Simulation summary

DFT (r2SCAN) run on ruthenium monosilicide (RuSi) in Pm-3m, cubic, (111) cleavage (remark: this method missed its lab check; leaves out plastic flow and lattice trapping) finished: ideally brittle (Griffith) mode I toughness, minimised over crack front orientation = 1.14 MPa m^0.5, highest mode-I Griffith critical stress intensity KG among all crack-front directions = 1.15 MPa m^0.5
DFT (r2SCAN) run on titanium mononitride (TiN) in Fm-3m, cubic, (111) cleavage (remark: this method missed its lab check; r2SCAN probably overstates the clean faces' magnetism; leaves out plastic flow and lattice trapping) finished: ideal brittle (Griffith) fracture toughness under mode I loading = 1.72 MPa m^0.5
DFT (r2SCAN) run on tantalum mononitride (TaN) in P-6m2, hexagonal, (11-20) cleavage, WC prototype (remark: this method missed its lab check; r2SCAN probably overstates the clean faces' magnetism; leaves out plastic flow and lattice trapping) finished: ideally brittle (Griffith) mode I toughness, minimised over crack front orientation = 1.99 MPa m^0.5, highest mode-I Griffith critical stress intensity KG among all crack-front directions = 2.05 MPa m^0.5
DFT (r2SCAN) run on magnesia (MgO) in Fm-3m, cubic, (110) cleavage (remark: this method missed its lab check; leaves out plastic flow and lattice trapping) finished: ideally brittle (Griffith) mode I toughness, minimised over crack front orientation = 1.10 MPa m^0.5, highest mode-I Griffith critical stress intensity KG among all crack-front directions = 1.15 MPa m^0.5
DFT (r2SCAN) run on niobium(IV) carbide (NbC) in Fm-3m, cubic, (100) cleavage (remark: this method missed its lab check; leaves out plastic flow and lattice trapping) finished: ideally brittle (Griffith) mode I toughness, minimised over crack front orientation = 1.31 MPa m^0.5, highest mode-I Griffith critical stress intensity KG among all crack-front directions = 1.32 MPa m^0.5
DFT (r2SCAN) run on cobalt disilicide (CoSi₂) in Fm-3m, cubic, (311) cleavage, fluorite structure (remark: this method missed its lab check; may be of another magnetic state; r2SCAN probably overstates the clean faces' magnetism; leaves out plastic flow and lattice trapping) finished: ideally brittle (Griffith) mode I toughness, minimised over crack front orientation = 0.99 MPa m^0.5, highest mode-I Griffith critical stress intensity KG among all crack-front directions = 1.02 MPa m^0.5
DFT (r2SCAN) run on nickel monosilicide (NiSi) in Pnma, orthorhombic, (100) cleavage, MnP-type, b < a < c (remark: this method missed its lab check; r2SCAN probably overstates the clean faces' magnetism; leaves out plastic flow and lattice trapping) finished: ideally brittle (Griffith) mode I toughness, minimised over crack front orientation = 1.02 MPa m^0.5, highest mode-I Griffith critical stress intensity KG among all crack-front directions = 1.11 MPa m^0.5
DFT (r2SCAN) run on titanium disilicide (TiSi₂) in Fddd, orthorhombic, (001) cleavage, C54-type cell with b the shortest axis and c the longest (remark: this method missed its lab check; leaves out plastic flow and lattice trapping) finished: ideally brittle (Griffith) mode I toughness, minimised over crack front orientation = 1.12 MPa m^0.5, highest mode-I Griffith critical stress intensity KG among all crack-front directions = 1.21 MPa m^0.5
DFT (r2SCAN) run on TiAl in P4/mmm, cleavage on the (001) plane, L10 structure (remark: this method missed its lab check; r2SCAN probably overstates the clean faces' magnetism; leaves out plastic flow and lattice trapping) finished: ideally brittle (Griffith) mode I toughness, minimised over crack front orientation = 0.93 MPa m^0.5, highest mode-I Griffith critical stress intensity KG among all crack-front directions = 0.95 MPa m^0.5
DFT (r2SCAN) run on titanium monocarbide (TiC) in Fm-3m, cubic, (311) cleavage (remark: this method missed its lab check; may depend on the slab's thickness; r2SCAN probably overstates the clean faces' magnetism; leaves out plastic flow and lattice trapping) finished: ideal brittle (Griffith) fracture toughness under mode I loading = 1.63 MPa m^0.5
DFT (r2SCAN) run on MgF2 in P42/mnm, cleavage on the (100) plane, rutile-type structure (remark: this method missed its lab check; leaves out plastic flow and lattice trapping) finished: ideally brittle (Griffith) mode I toughness, minimised over crack front orientation = 0.493 MPa m^0.5, highest mode-I Griffith critical stress intensity KG among all crack-front directions = 0.505 MPa m^0.5
DFT (r2SCAN) run on indium metal (In) in I4/mmm, tetragonal, (001) cleavage, body-centred tetragonal structure (remark: this method missed its lab check; in r2SCAN the structure is unstable, or nearly so, even before it's strained; leaves out plastic flow and lattice trapping) finished: ideally brittle (Griffith) mode I toughness, minimised over crack front orientation = 0.102 MPa m^0.5, highest mode-I Griffith critical stress intensity KG among all crack-front directions = 0.108 MPa m^0.5
DFT (r2SCAN) run on RhAl in Pm-3m, cleavage on the (100) plane (remark: this method missed its lab check; r2SCAN probably overstates the clean faces' magnetism; leaves out plastic flow and lattice trapping) finished: ideal brittle (Griffith) fracture toughness under mode I loading = 1.26 MPa m^0.5
DFT (r2SCAN) run on platinum dialuminide (PtAl₂) in Fm-3m, cubic, (111) cleavage, fluorite structure (remark: this method missed its lab check; leaves out plastic flow and lattice trapping) finished: ideal brittle (Griffith) fracture toughness under mode I loading = 0.60 MPa m^0.5
DFT (r2SCAN) run on tungsten silicide (WSi₂) in I4/mmm, tetragonal, (112) cleavage, in the C11b form (remark: this method missed its lab check; leaves out plastic flow and lattice trapping) finished: ideally brittle (Griffith) mode I toughness, minimised over crack front orientation = 1.57 MPa m^0.5, highest mode-I Griffith critical stress intensity KG among all crack-front directions = 1.62 MPa m^0.5
DFT (r2SCAN) run on CdTe in F-43m, cleavage on the (111) plane (remark: this method missed its lab check; may depend on the slab's thickness; leaves out plastic flow and lattice trapping) finished: ideally brittle (Griffith) mode I toughness, minimised over crack front orientation = 0.183 MPa m^0.5, highest mode-I Griffith critical stress intensity KG among all crack-front directions = 0.186 MPa m^0.5
DFT (r2SCAN) run on magnesium aluminum oxide (MgAl₂O₄) in Fd-3m, cubic, (311) cleavage, spinel structure (remark: this method missed its lab check; may depend on the slab's thickness; leaves out plastic flow and lattice trapping) finished: ideally brittle (Griffith) mode I toughness, minimised over crack front orientation = 1.08 MPa m^0.5, highest mode-I Griffith critical stress intensity KG among all crack-front directions = 1.13 MPa m^0.5
DFT (r2SCAN) run on molybdenum (Mo) in Im-3m, cubic, (110) cleavage (remark: this method missed its lab check; leaves out plastic flow and lattice trapping) finished: ideally brittle (Griffith) mode I toughness, minimised over crack front orientation = 1.42 MPa m^0.5, highest mode-I Griffith critical stress intensity KG among all crack-front directions = 1.48 MPa m^0.5
r2SCAN+rVV10 run on carbon (C) in P6₃/mmc, hexagonal, (10-10) cleavage, graphite-like structure (remark: this method missed its lab check; may depend on the slab's thickness; r2SCAN probably overstates the clean faces' magnetism; leaves out plastic flow and lattice trapping) finished: ideally brittle (Griffith) mode I toughness, minimised over crack front orientation = 0.95 MPa m^0.5, highest mode-I Griffith critical stress intensity KG among all crack-front directions = 2.64 MPa m^0.5
DFT (r2SCAN) run on carborundum (SiC) in F-43m, cubic, (110) cleavage (remark: this method missed its lab check; leaves out plastic flow and lattice trapping) finished: ideally brittle (Griffith) mode I toughness, minimised over crack front orientation = 1.69 MPa m^0.5, highest mode-I Griffith critical stress intensity KG among all crack-front directions = 1.84 MPa m^0.5